{"formula": "loss of one H atom from adsorbed CH3N(CH)CCH2 to the Al/Co-terminated CoAl(110) surface, leaving CH3N(CH)CCH* and H*", "xc": "RPBE//rev-vdW-DF2", "activation barrier from the adsorbed reactant [eV]": 0.41}
{"formula": "single Li adatom on a free-standing pristine 1T-PtSe2 monolayer", "xc": "r2SCAN+rVV10", "remark": "not checked against measurements", "barrier to pass through the sheet from where it lands [eV]": 1.87}
{"formula": "the reaction NiCl2* + H* → NiCl* + HCl* on Ni/Si-terminated NiSi(111)", "xc": "harmonic transition-state theory on optB88-vdW//rev-vdW-DF2", "remark": "the same calculation in rev-vdW-DF2 missed its lab check on barriers; the saddle is only one stage's, and another may be higher; a lower minimum lies just before the saddle; DFT didn't follow the whole path", "log10 of the forward rate constant in s⁻¹ (200 °C, per site at unit coverages)": 1.2, "log10 of the forward rate constant in s⁻¹ (300 °C, per site at unit coverages)": 3.3, "log10 of the forward rate constant in s⁻¹ (400 °C, per site at unit coverages)": 4.8}
{"formula": "4H-SiC", "sg": "P63mc", "case": "vacancy of C, 4H polytype, charge +2, on the C site with 4 Si at 1.89 Å, atom: C with 4 Si at 1.85 to 1.92 Å, 3.1 Å from the defect", "xc": "HSE06 ΔSCF on r2SCAN geometries", "remark": "such values missed their lab check", "core-level C 1s binding-energy shift (relative to the same site in the perfect crystal) [eV]": 0.97, "core-level C 1s binding-energy shift (relative to the mean over C's sites in the perfect crystal) [eV]": 0.99}
{"formula": "the gas-phase dissociation Mg(NH2)(OtBu) → Mg(OtBu) + NH2", "xc": "B2GP-PLYP-D3(BJ)//ωB97X-D3(BJ)", "remark": "not checked against measurements", "bond dissociation energy at 0 K [eV]": 3.49}
{"formula": "neutral Cl atom interacting with a neutral La atom in vacuum", "case": "for the lowest-energy unrestricted determinant found", "xc": "scalar-relativistic LDA", "remark": "unlike r2SCAN's", "net number of unpaired spins (1 Å apart)": 0.00, "net number of unpaired spins (1.2 Å apart)": 2, "net number of unpaired spins (1.3 Å apart)": 2, "net number of unpaired spins (1.6 Å apart)": 0.00, "net number of unpaired spins (2 Å apart)": 0.00, "net number of unpaired spins (2.2 Å apart)": 0.00}
{"formula": "Mo", "sg": "Im-3m, cubic", "case": "r²SCAN geometry", "xc": "HSE06 + Boltzmann transport with a constant mean free path", "remark": "the same calculation in r2SCAN missed its lab check; the mean Hall coefficient's sign depends on the scattering that is assumed", "ordinary weak-field Hall coefficient at 295 K (negative if electron-like) [×10⁻¹⁰ m³/C]": -0.046}
{"formula": "amorphous In-Ga-Zn oxide (In:Ga:Zn = 3:2:1)", "case": "H atom (neighbours In at 1.79 Å (which has 4 O); nearest O at 2.69 and 2.86 Å) at an O vacancy holding one H (charge -1; as H on metal; the missing O was bonded to 2 In, 1 Ga and 1 Zn; nearest metals Ga at 2.1 Å, In at 2.1 Å, Zn at 2.4 Å, In at 2.5 Å and In at 3.6 Å)", "xc": "r2SCAN", "remark": "such values missed their lab check, which had only other elements; a learned potential made the glass; metals trap two of the electrons, and in HSE06 such forms are almost never as stable as charge +1; includes a lasting rearrangement of the glass", "quadrupole coupling C_Q of ²H [MHz]": 0.053, "field-gradient asymmetry η": 0.03}
{"formula": "polar orthorhombic (Pca21) HfO2 with Y on 3.12% of the cation sites, Sc on 3.12% of the cation sites and compensating vacancies on 1.56% of the O sites", "case": "stress-free, one quasi-random Hf30YScO63 cell", "xc": "r2SCAN+rVV10", "density [g/cm³]": 10.113, "effective polar phonon frequency [cm-1]": 309}
{"formula": "ZrCl4 on amorphous SiO2 with 4.1 Si-CH3 groups/nm²", "case": "coverage 0.69 per nm², reacted: split into ZrCl3 (on O) and Cl (on Si), 1 Zr-Cl bond opened", "xc": "ωB97M-V//r2SCAN+rVV10", "remark": "not checked against measurements; one small patch, and a learned potential made the glass; other products may be lower", "reactive adsorption energy from the gas (negative if exothermic) [eV]": -1.42}
{"formula": "low-density amorphous InGaZnO4 (5.53 g/cm³)", "case": "Zn atom (bonded to 4 O at 1.91 to 2.09 Å), pristine structure from quench run 3", "xc": "LAK on r2SCAN geometries", "remark": "such values missed their lab check; a learned potential made the glass; the sign means little, as η is near 1", "quadrupole coupling C_Q of ⁶⁷Zn [MHz]": 28.5}
{"formula": "gaseous c-C4F7", "case": "name: heptafluorocyclobutyl radical", "xc": "binary-encounter-Bethe (BEB) theory on Hartree-Fock orbitals with an ωB97M-V threshold", "peak total electron-impact ionization cross section [Å²]": 11.5}
{"formula": "gaseous CHF2Cl", "case": "name: chlorodifluoromethane", "xc": "CCSD(T)//ωB97X-D3(BJ)", "vertical ionization energy [eV]": 12.58, "adiabatic ionization energy [eV]": 11.95}
{"formula": "clean C54-TiSi2(001)", "case": "C atom (bonded to 3 F and C) of intact adsorbed CF3COOH, coverage = 0.64/nm2", "xc": "r2SCAN on r2SCAN+rVV10 geometries", "remark": "the thin slab distorts; the surface is metastable, as it has a lower form", "Bader charge of C (ground state) [e]": 1.83, "Bader charge of C (with the core hole, counting its charge) [e]": 0.82, "adsorbate's gain of Bader electrons with the core hole (which overstates the charge transfer)": 0.49}
{"formula": "amorphous indium gallium zinc oxide with an atomic ratio of In:Ga:Zn = 3:1:1", "case": "O atom (neighbours In at 2.11 Å (which has 5 O), In at 2.14 Å (6 O), In at 2.18 Å (6 O), In at 2.31 Å (4 O); 2.59 Å from the defect) at an O vacancy (charge 0; the missing O was bonded to 4 In; nearest metals In at 1.9 Å, In at 2.0 Å, In at 2.6 Å, In at 2.6 Å and In at 3.6 Å), spectral broadening 1 eV, measured ZnO peak used as the energy calibration standard", "xc": "LAK with a full core hole on r2SCAN geometries", "remark": "such values missed their lab check; a learned potential made the glass", "onset of the O K-edge absorption (where the cross-section reaches 0.25 Mb) [eV]": 531.42, "centroid of the O K-edge absorption (over 528 to 548 eV) [eV]": 538.36, "peak energy of the O K-edge absorption (1st of 3 peaks) [eV]": 534.0, "peak energy of the O K-edge absorption (2nd of 3 peaks) [eV]": 536.7, "peak energy of the O K-edge absorption (3rd of 3 peaks) [eV]": 539.1}
{"formula": "the reaction Ru(CO)5(g) + 5/2 O2(g) → Ru(s) + 5 CO2(g)", "xc": "r2SCAN+rVV10//rev-vdW-DF2", "remark": "this method missed its lab check, putting depositions too far uphill", "electronic reaction energy [eV]": -12.52, "reaction free energy with each gas at 1 bar (200 °C) [eV]": -12.87, "reaction free energy with each gas at 1 bar (300 °C) [eV]": -12.97, "reaction free energy with each gas at 1 bar (400 °C) [eV]": -13.07}
{"formula": "neutral Br atom interacting with a neutral Tl atom in vacuum", "case": "lowest-lying state found, measured from the free-atom dissociation limit", "xc": "scalar-relativistic MP2", "remark": "not checked against measurements; lacks spin-orbit coupling, which matters here", "interaction energy (1.8 Å apart) [eV]": 5.296, "interaction energy (2 Å apart) [eV]": -0.244, "interaction energy (2.2 Å apart) [eV]": -2.762}
{"formula": "single Fe adatom on free-standing graphene containing a reconstructed V2(555-777) divacancy", "xc": "RPBE on r2SCAN+rVV10 geometries", "remark": "not checked against measurements; assumes that the spin changes freely", "barrier to pass through the sheet from where it lands [eV]": 2.19}
{"formula": "V_O with added N near the a-Al2O3/a-InGaZn4O7 interface", "case": "at a depth of 0.4 Å in amorphous Al2O3 from interface 2", "xc": "TASK", "remark": "one site in one model; a metastable level in HSE06; the same calculation in HSE06 missed its lab check", "transition level above valence band of amorphous InGaZn4O7 (+1/0) [eV]": 0.40, "transition level above valence band of amorphous InGaZn4O7 (0/-1) [eV]": 0.57}
{"formula": "amorphous In-Ga-Zn oxide (In:Ga:Zn = 2:1:1)", "case": "O atom (of a hydroxyl; neighbours In at 2.18 Å (which has 5 O), In at 2.28 Å (6 O), In at 2.38 Å (5 O); H at 0.977 Å; 0.98 Å from the defect) at interstitial H (charge +1; as a hydroxyl; nearest metals In at 2.6 Å, Ga at 2.6 Å, In at 2.7 Å, Ga at 2.8 Å and In at 2.8 Å), 1 eV broadening, energy scale calibrated to ZnO's measured peak", "xc": "r2SCAN with a full core hole", "remark": "such values missed their lab check; a learned potential made the glass", "onset of the O K-edge absorption (where the cross-section reaches 0.25 Mb) [eV]": 533.52, "centroid of the O K-edge absorption (over 528 to 548 eV) [eV]": 539.15, "peak energy of the O K-edge absorption (1st of 3 peaks) [eV]": 535.8, "peak energy of the O K-edge absorption (2nd of 3 peaks) [eV]": 539.4, "peak energy of the O K-edge absorption (3rd of 3 peaks) [eV]": 544.3}
{"formula": "clean Cu(111) surface", "case": "surface Cu atom (bonded to 9 Cu, and to Fe of the adsorbate; 0.1 Å above the adsorbate-free surface's top heavy atom) beside reacted Fe(CO)5 (split into C4FeO4 (on Cu) and CO (on Cu)), coverage = 1.14/nm2", "xc": "RPBE ΔSCF on r2SCAN+rVV10 geometries", "remark": "its lab check passed, but had no case like this; other products may be lower", "core-level Cu 2p3/2 binding energy (from the Fermi level, calibrated to one measured line) [eV]": 932.60, "core-level Cu 2p3/2 binding-energy shift (relative to the substrate's own line) [eV]": -0.21}
{"formula": "Ni4 Si1 Y1", "sg": "Cmmm, orthorhombic", "case": "r2SCAN-optimized geometry with lattice parameters c < a < b", "xc": "PBEsol + Boltzmann transport with a constant mean free path", "remark": "the same calculation in r2SCAN missed its lab check", "ordinary weak-field Hall coefficient at 295 K (negative if electron-like) (field along a) [×10⁻¹⁰ m³/C]": 0.554, "ordinary weak-field Hall coefficient at 295 K (negative if electron-like) (field along b) [×10⁻¹⁰ m³/C]": 0.569, "ordinary weak-field Hall coefficient at 295 K (negative if electron-like) (field along c) [×10⁻¹⁰ m³/C]": -0.392, "ordinary weak-field Hall coefficient at 295 K (negative if electron-like) (averaged over directions) [×10⁻¹⁰ m³/C]": 0.244}
{"formula": "HF attack on the phosphosilicate glass (PSG) model cluster SiF3-OPO(OH)2 in water with rupture of the Si–O bond", "case": "with 3 extra explicit water molecules and 1 M etchant, via an associative route", "xc": "r2SCAN-D4/SMD//B3LYP-D4", "remark": "this method missed its lab check", "Gibbs energy of the reactant complex relative to the separated reactants (25 °C) [kJ/mol]": -9.9, "Gibbs energy of the first transition state relative to the separated reactants (Si-F forms and H transfer, 25 °C) [kJ/mol]": -7.9, "Gibbs energy of the first intermediate relative to the separated reactants (adduct, 25 °C) [kJ/mol]": -52.1, "Gibbs energy of the second transition state relative to the separated reactants (Si-O forms, 25 °C) [kJ/mol]": -38.3, "Gibbs energy of the second intermediate relative to the separated reactants (adduct, 25 °C) [kJ/mol]": -59.0, "Gibbs energy of the third transition state relative to the separated reactants (H transfer, 25 °C) [kJ/mol]": -22.6}
{"formula": "freestanding (011)-oriented Hf0.5Zr0.5O2 thin film 8 cation layers thick, cut from the ferroelectric orthorhombic Pca2_1 phase", "case": "polar axis along c, alternating Hf and Zr planes, 1 NH2⁻ adsorbed on the positive surface and 1 H⁺ on the negative surface per 37 Å² cell", "xc": "one-shot HSE06 on r2SCAN+rVV10 orbitals and geometries", "remark": "not checked against measurements; sensitive to the arrangement of H; the k-mesh can miss a band edge", "electron affinity (from the bulk band edge, polarization's positive face) [eV]": 2.04, "electron affinity (from the bulk band edge, polarization's negative face) [eV]": 1.11}
{"formula": "neutral As atom interacting with a neutral Cd atom in vacuum", "case": "lowest-energy state found, classical scattering from the repulsive branch, As incident on Cd at rest, as a function of laboratory energy", "xc": "scalar-relativistic r2SCAN", "remark": "not checked against measurements", "nuclear stopping cross section (at 167 eV) [eV Å²]": 362, "nuclear stopping cross section (at 500 eV) [eV Å²]": 704, "nuclear stopping cross section (at 1666 eV) [eV Å²]": 1300, "nuclear stopping cross section (at 4999 eV) [eV Å²]": 2040}
{"formula": "amorphous indium gallium zinc oxide with an atomic ratio of In:Ga:Zn = 4:1:1", "case": "In atom (bonded to 5 O and 1 H; to 6 O without the defect; 2.07 Å from the defect) at an O vacancy holding two H (charge +2; as one H on metal and a hydroxyl; the missing O was bonded to 3 In and 1 Zn; nearest metals Zn at 1.9 Å, In at 2.1 Å, In at 2.2 Å, In at 2.4 Å and In at 3.6 Å)", "xc": "HSE06 on r2SCAN geometries", "remark": "such values missed their lab check, which had only other elements; a learned potential made the glass", "quadrupole coupling C_Q of ¹¹⁵In [MHz]": 114}
{"formula": "adsorbed CO on the N/Ti-terminated (100) surface of TiN", "case": "slab cell with a surface area of 1.07 nm²", "xc": "r2SCAN+rVV10//rev-vdW-DF2", "remark": "not checked against measurements; a forced packing, past saturation", "mean adsorption energy per adsorbate (negative if bound) (12.1 per nm²) [eV]": -0.74, "mean adsorption energy per adsorbate (negative if bound) (13.0 per nm²) [eV]": -0.62}
{"formula": "zinc-blende GeSi", "case": "Nb incorporated on the Ge sublattice (Nb_{Ge}), ordered structure, charge state -1, 2 unpaired electrons, phonon-carrier scattering neglected, defect concentration 1×10²⁰ cm⁻³, T = 300 K, RTA", "xc": "r2SCAN + T-matrix and Boltzmann transport", "remark": "this method missed its lab check on dopants that give free carriers; leaves out scattering by the defect's spin or reorientation; the real, disordered material conducts heat much less well", "phonon frequency (below which 50% of the heat is carried) [THz]": 1.6, "phonon mean free path (below which 50% of the heat is carried) [nm]": 640}
{"formula": "gas-phase dissociative ionization e⁻ + ScCl2(OMe) → ScCl(OMe) + Cl⁺ + 2 e⁻", "xc": "CCSD(T)//ωB97X-D3(BJ)", "remark": "not checked against measurements", "thermochemical threshold energy at 0 K [eV]": 18.21}
{"formula": "amorphous indium gallium zinc oxide with an atomic ratio of In:Ga:Zn = 1:2:1", "case": "O atom (bonded to 2 In, 1 Ga and 1 Zn at 1.91 to 2.49 Å), pristine structure from quench run 4", "xc": "r2SCAN", "remark": "such values missed their lab check; a learned potential made the glass; the sign means little, as η is near 1", "quadrupole coupling C_Q of ¹⁷O [MHz]": -3.08, "field-gradient asymmetry η": 0.98}
{"formula": "Ni1 Si2", "case": "A-type step on the (111) surface, CaF2 type, unreconstructed, intact Si-Ni-Si terrace layer, step height 1 layer, vicinal plane (113), terrace width 5.5 Å, 3rd lowest-energy edge (PBEsol, midpoint μ), min. CN = 4 at Ni, ΔN_Si = −1 per period vs. bulk + terraces", "xc": "RPBE on rescaled PBEsol geometries", "remark": "the same calculation in r2SCAN+rVV10 missed its lab check", "step formation energy per period (chemical potentials midway between the pure elements' limits) [meV]": 711, "step formation energy per length (chemical potentials midway between the pure elements' limits) [meV/Å]": 183.7, "step formation energy per period (Ni-rich, at pure Ni's chemical potential) [meV]": 477, "step formation energy per period (Si-rich, at pure Si's chemical potential) [meV]": 946}
{"formula": "hexagonal BaZrSe3", "case": "r²SCAN geometry", "xc": "r2SCAN with spin–orbit coupling + Boltzmann transport with a constant relaxation time", "remark": "the same calculation in r2SCAN missed its lab check on Hall coefficients for a constant mean free path; without dispersion, so weakly bound layers or chains may lie too far apart; its Fermi surface is small, so slight doping could change this greatly; it has a gap, or nearly one, in some functional, so may be no metal; the mean Hall coefficient's sign depends on the scattering that is assumed; may not be converged", "ordinary weak-field Hall coefficient at 295 K (negative if electron-like) (field along a) [×10⁻¹⁰ m³/C]": -2510, "ordinary weak-field Hall coefficient at 295 K (negative if electron-like) (field along c) [×10⁻¹⁰ m³/C]": -5.73, "ordinary weak-field Hall coefficient at 295 K (negative if electron-like) (averaged over directions) [×10⁻¹⁰ m³/C]": -1680}